Simulation summary

With transition-state theory on optB88-vdW//r2SCAN+rVV10 (no better than guessing on published processes), we obtain for the initial uptake of tetrakis(dimethylamido)molybdenum with no inhibitor on bare Mo(110) versus amorphous TiO2 with 4.1 OH per nm² (precursor at 10 Pa) (remark: r2SCAN+rVV10 missed its lab check on sticking probabilities; first steps on ideal surfaces, not a film's selectivity; one patch of a glass that a learned potential made; this approach missed its lab check on selectivity; uptake on Mo(110) may be too high; uptake on TiO2 may be too high) a log10 of the uptake selectivity for Mo(110) over TiO2 (ratio of rates) at 150 °C of 0.0, a log10 of the uptake selectivity for Mo(110) over TiO2 (ratio of rates) at 250 °C of 0.0 and a log10 of the uptake selectivity for Mo(110) over TiO2 (ratio of rates) at 350 °C of 0.0.